Computed values

| crystal | symmetry | case | theory | remark | result |
|---|---|---|---|---|---|
| rutile-phase TiO2 containing 2 Al in place of Ti and 1 vacant O site per 16 formula units | - | lowest arrangement found, (110) film strained 50% of the way to the lattice of MoO2, space group Cm, the ideal rutile cell's axes a ≤ b, single domain at 0 K and fixed strain | r2SCAN+rVV10 with PBEsol's Born charges and ε∞ | this method missed its lab check; the rutile cell can't hold a distortion that may lower it; for one orientation of the dopants; the cell is polar, so this may be a frozen ferroelectric's response; undoped rutile TiO2 comes out much too soft | mean static dielectric constant ε_0 128; out-of-plane static dielectric constant 60.3; zero-frequency relative permittivity along a 103; static relative permittivity along the b axis 103; static permittivity ε_c 178 |
| B2 nickel monoaluminide | - | vanadium atom occupying an Al lattice site | DFT-PBEsol | not checked against measurements | formation energy change ΔE_form for a -1.5% hydrostatic change in cell volume 11 meV; formation energy change ΔE_form for a +1.5% hydrostatic change in cell volume -9 meV; change in defect formation energy at -2% biaxial strain in the (001) plane 4 meV; change in defect formation energy at +2% biaxial strain in the (001) plane -11 meV; change in defect formation energy at -1% strain under uniaxial stress along [100] 1 meV; change in defect formation energy at +1% strain under uniaxial stress along [100] -2 meV |
| ε-Cu3Sn | Pmmn, #59 | a < b setting | DFT-r2SCAN | not checked against measurements | total EPC strength λ 0.283; transport electron-phonon coupling constant λ_tr along a 0.282; electron–phonon transport coupling parameter λ_tr for current along b 0.306; λ_tr,c 0.322; logarithmic mean phonon energy, ω_log 12.4 meV |
| gas-phase formation of MoHF4 and SiH3SiH2F from MoF5 and Si2H6 via ligand exchange | - | - | r2SCAN-D4//ωB97X-D3(BJ) (ωB97X-V for some structures) | not checked against measurements | ΔH‡ (298 K, doublet path, vs. separated reactants) 38.3 kJ mol⁻¹ |
| non-crystalline Si3N4 with 4.3 surface NH2 and 4.3 surface NH per square nanometer | - | reaction N-H* + Ru(EtCp)2 → N-Ru(EtCp)* + EtCpH (Ru(EtCp)2 = bis(ethylcyclopentadienyl)ruthenium) at a full inhibitor layer of dichlorodimethylsilane (bound by SiMe2Cl2 + H* → SiC2H6Cl* + HCl; 2.6 per nm²), supercell area of 1.16 nm² | HSE06-D3(BJ)//r2SCAN+rVV10 | not checked against measurements; its edge-sharing tetrahedra may be unusually reactive; one patch of a glass that a learned potential made; the separated products may be too high; the slab has a lower form | ΔE_r for non-interacting reactants going to non-interacting products 2.14 eV |
| gas-phase reaction Al(CH3)3 + Si(OH)(OSiH3)3 → Al(CH3)2(OH) + Si(CH3)(OSiH3)3 | - | second reactant: a molecular model of a lone silanol; surface modeled: silica | transition-state theory with Eckart tunneling on ωB97M-V//ωB97X-D3(BJ) | not checked against measurements | log10(k_∞/cm³ molecule⁻¹ s⁻¹) at 100 °C -19.9; log10(k_∞/cm³ molecule⁻¹ s⁻¹) at 200 °C -19.2; log10(k_∞/cm³ molecule⁻¹ s⁻¹) at 300 °C -18.7; log10(k_∞/cm³ molecule⁻¹ s⁻¹) at 400 °C -18.3 |
| wurtzite AlN containing 33.3 at.% yttrium relative to total cations | - | σ = 0, Al32Y16N48 SQS (one configuration), lowest path found for P reversal of 48 f.u., no constraint on the path | r2SCAN+rVV10 | not checked against measurements | switching barrier E_b 27.7 meV per formula unit |
| single Rh atom on freestanding 1T-HfSe2 monolayer with two Se vacancies at nearest sites on opposite faces | - | transition-state structure for through-plane migration across the sheet | r2SCAN+rVV10 | the spin state depends on the k-mesh | atomic moment of rhodium by Hirshfeld analysis 0.50 μB; N↑ − N↓ 3 μB |
| (11-20)-cut slab of B4 (wurtzite, P63mc) ZnO with 10 cationic layers and vacuum on both sides | - | each surface carrying 3 added H2O per 29 Å² | r2SCAN+rVV10 | not checked against measurements | deviation of the cation interplanar spacing d_1,2 from its bulk value (planes indexed from the surface, averaged over the two film surfaces) 1.9 %; deviation of the cation interplanar spacing d_2,3 from its bulk value (planes indexed from the surface, averaged over the two film surfaces) -0.5 %; deviation of the cation interplanar spacing d_3,4 from its bulk value (planes indexed from the surface, averaged over the two film surfaces) 0.3 %; deviation of the cation interplanar spacing d_4,5 from its bulk value (planes indexed from the surface, averaged over the two film surfaces) -0.1 %; deviation of the cation interplanar spacing d_5,6 from its bulk value (planes indexed from the surface, averaged over the two film surfaces) 0.1 % |
| C(CHCH2)CHCHCHCHCH ring adsorbed on Mo(321) | - | - | RPBE//rev-vdW-DF2 | the same calculation in rev-vdW-DF2 missed its lab check | adsorption energy E_ads (negative = bound) -1.91 eV; E_f (vs. CH4(g), H2(g)) 7.90 eV |
| isolated neutral Mg–Si diatomic system | - | lowest electronic state found, unrestricted calculation | scalar-relativistic Hartree-Fock | unlike r2SCAN's | number of spin-up minus spin-down electrons with the atoms 0.125 Å apart 0.00; number of spin-up minus spin-down electrons with the atoms 0.15 Å apart 0.00; number of spin-up minus spin-down electrons with the atoms 0.7 Å apart 2 |
| F at the Σ11 (113)[1-10] symmetric tilt grain boundary in fcc Rh | - | substituting for Rh, 1.19 solute atoms per nm² | r2SCAN + Landauer transport | this method missed its lab check on pure metals' clean boundaries; may not be converged | ΔRA relative to the clean boundary 0.054 fΩ m²; resistance-area product 0.248 fΩ m²; electron reflection coefficient R (mean) 36.9 %; area-normalized Landauer conductance 1.489 ×10¹⁵ S/m² |
| bare (0001) face of ruthenium | - | MoO2Cl2 adsorbed on a full inhibitor layer of acetylacetone (enol) (bound by Hacac → C5H7O2* + ½ H2; 2.5 per nm²), supercell area of 1.57 nm² | r2SCAN+rVV10 | not checked against measurements | non-dissociative adsorption energy (negative if bound) -1.20 eV |
| gas-phase oxidative addition Rh(C2H4)Cp + CH3CH2I → Rh(C2H4)(C2H5)CpI | - | - | ωB97X-D3(BJ) | - | Rh partial charge in the first reactant (Hirshfeld scheme) 0.31 e; second reactant's reacting C–I bond length 2.13 angstrom; C–I Mayer bond order in the second reactant (reacting bond) 1.03; C Hirshfeld charge (reaction site, second reactant) -0.08 e |
| Br loss from SiH2Br* to give SiH2* and Br* on Si-terminated C49-TiSi2(021) (a axis shortest, b axis longest) | - | - | harmonic transition-state theory on r2SCAN+rVV10//rev-vdW-DF2 | the same calculation in rev-vdW-DF2 missed its lab check on barriers | log₁₀ of the forward rate constant k_f (s⁻¹) at 200 °C 6.2; log₁₀ of the forward rate constant k_f (s⁻¹) at 300 °C 7.3; log₁₀ of the forward rate constant k_f (s⁻¹) at 400 °C 8.1; base-10 logarithm of the per-site reverse rate constant in s⁻¹ at 300 °C and unit coverages 2.7 |
| diamond cubic silicon | - | Pd_Si, net spin moment: 0 μB for charge +2, 1 μB for charge +1 | r2SCAN + one-dimensional multiphonon theory with HSE06 coupling | one charge would lose its carrier to a band; from an extrapolated curve; such values missed their lab check badly, and real capture can be far faster | direct multiphonon hole capture cross-section at 300 K, charge state +1 1.6e-17 cm² |
| polar orthorhombic (Pca21) Hf0.5Zr0.5O2 with La on 6.25% of the cation sites, Ti on 3.12% of the cation sites and compensating vacancies on 1.56% of the O sites | - | stress-free, one quasi-random Zr15Hf14La2TiO63 cell | DFT (LDA) | not checked against measurements | lattice parameter a 5.212 angstrom; cell length b 5.019 angstrom; lattice constant c 5.053 angstrom |
| a-In–Ga–Zn–O with cation ratio In:Ga:Zn = 4:2:3 | - | Ga atom (bonded to 5 O at 1.89 to 2.03 Å), defect-free quenched configuration #4 | r2SCAN with semicore states | such values missed their lab check; a learned potential made the glass | nuclear quadrupole coupling constant C_Q of ⁷¹Ga 14.5 MHz |
| am-In2O3 | - | O atom (neighbours In at 2.13 Å (which has 5 O), In at 2.15 Å (6 O), In at 2.23 Å (6 O), In at 2.35 Å (6 O)), defect-free, melt-quenched sample 1, broadened by 1 eV, energy scale aligned to the experimental peak of ZnO | r2SCAN with half a core hole | such values missed their lab check; a learned potential made the glass | X-ray absorption onset E_onset at the O K edge (0.25 Mb criterion) 531.38 eV; intensity-weighted mean energy of the O K-edge absorption (528–548 eV) 538.17 eV; E_peak (O K-edge XAS, peak 1 of 2) 533.7 eV; O K-edge XAS peak position (peak 2 of 2) 536.5 eV |
| gas-phase dissociation Mg(vinyl)Cl⁻ → Mg(vinyl)⁻ + Cl | - | - | ωB97M-V//ωB97X-D3(BJ) | not checked against measurements | fragmentation energy at 0 K 4.47 eV |
| a-In–Ga–Zn–O with cation ratio In:Ga:Zn = 3:1:2 | - | Ga atom (bonded to 4 O; 2.68 Å from the defect) at an O vacancy holding two H (charge +2; as one H on metal and a hydroxyl; the missing O was bonded to 4 In; nearest metals In at 2.0 Å, In at 2.2 Å, In at 2.3 Å, In at 2.5 Å and Ga at 3.5 Å) | LAK on r2SCAN geometries | such values missed their lab check; a learned potential made the glass; includes a lasting rearrangement of the glass | nuclear quadrupole coupling constant C_Q of ⁷¹Ga -14.7 MHz |
| [MoOF5(OH)]²⁻ in aqueous solution | - | spin singlet, pentagonal-bipyramidal coordination | ωB97M-V/SMD//B3LYP-D4 with 12 explicit outer waters | - | sum of IAO charges on the outer-shell water molecules -0.29 e |
| dinickel silicide (Ni2Si) | Pnma, #62 | Si_i | RPBE + dilute-defect thermodynamics | not checked against measurements; a host atom left its site as it relaxed; may depend on the cell's size | E_f,eff (low T, stoichiometric composition) 3.94 eV |
| Ta | Im-3m | free-standing 1.33 nm diameter [110] nanowire, 36 atoms per repeat, 300 K, current along the wire | PBEsol + non-self-consistent spin-orbit coupling on rescaled r2SCAN geometries | not checked against measurements; functionals differ widely on its moments; the k-mesh may miscount a channel | G_ball (ΔE_F = -0.2 eV) 7.89 G₀; G_ball (ΔE_F = -0.1 eV) 6.97 G₀; G_ball (ΔE_F = +0.1 eV) 7.93 G₀; G_ball (ΔE_F = +0.2 eV) 7.03 G₀ |
| near-interfacial V_O defect containing 2 added F atoms, a-HfO2 on a-In3GaZn2O8 | - | z = 0.1 Å into amorphous HfO2, with z = 0 at interface 1 | DFT-HSE06 | one site in one model | integrated spin density in charge state 0 0.00 μB |
| native copper oxide modeled as Cu2O(100) with 5.6 bridging OH nm⁻² | - | reaction O-H* + Hf(NEtMe)4 → O-Hf(NEtMe)3* + HNEtMe (Hf(NEtMe)4 = tetrakis(ethylmethylamido)hafnium), supercell area of 1.43 nm² | r2SCAN+rVV10 | not checked against measurements | energy of the adsorbed products relative to the separated reactants -2.50 eV; ΔE_r for non-interacting reactants going to non-interacting products -1.85 eV; energy required to desorb the gaseous product 0.65 eV |
| Cu | Fm-3m | B trapped at a vacancy, B next to 12 Cu, including the vacancy's formation, B taken from B2H6 with release of H2 | r2SCAN+rVV10 on rescaled r2SCAN geometries | not checked against measurements | energy of solution ΔE_sol (ZPE not included) 1.79 eV; dissolution energy with r2SCAN zero-point correction 1.37 eV |
| BN | F-43m | Sc on B's site at the coherent twin boundary on (111), a rotation twin, charge 0 | HSE06 on r2SCAN geometries | not checked against measurements | ΔE_seg (site adjacent to the fault plane, nearest position, negative = segregation favored) -0.123 eV; minimum segregation energy among sites near the fault, negative if attractive -0.572 eV |
| gas-phase reaction InH2(iPr) → InH + C3H8 | - | - | ωB97M-V//PBE0-D3(BJ) | not checked against measurements | ΔH_rxn at 298 K -32.9 kJ mol⁻¹; Gibbs free energy of reaction at 298 K and 1 bar -68 kJ mol⁻¹; Gibbs free energy of reaction at 500 K and 1 bar -93 kJ mol⁻¹; Gibbs free energy of reaction at 700 K and 1 bar -116 kJ mol⁻¹ |
| interstitial H in amorphous Ga-Zn oxide (Ga:Zn = 5:1) | - | charge +1, as a hydroxyl whose O is bonded to Ga at 2.03 Å, Ga at 2.10 Å, Zn at 2.36 Å, with the next O 1.89 Å from H | DFT-r2SCAN | a learned potential made the glass; this method's wavenumbers just missed their lab check | harmonic vibrational frequency of the O-H stretch 3432 cm-1; oxygen–hydrogen bond length 0.981 angstrom; QTAIM charge of H 0.60 e |
| a free-standing (111) film of 2 cation layers cut from polar orthorhombic (Pca21) HfO2 | - | polar axis c, with 1 × (F⁻ added on the positive face and O replaced by F on the negative face) per 45 Å² cell | r2SCAN+rVV10 | the same calculation in HSE06 missed its lab check; the k-mesh can miss a band edge | ionisation energy I from bulk E_v at the surface with positive bound charge 7.95 eV; ionisation energy I from bulk E_v at the surface with negative bound charge 7.31 eV |
| third activated complex of the reaction in which HF splits the boron–nitrogen bond of B(OH)2-NHSiH3 (a cluster mimicking SiBN) in aqueous solution | - | 3 further explicit waters, etchant at 1 mol/L, associative path; at this point: B-N breaks | B3LYP-D4/C-PCM | - | B–N(leaving group) distance 2.314 angstrom; imag. freq. (abs. value) 132 cm-1 |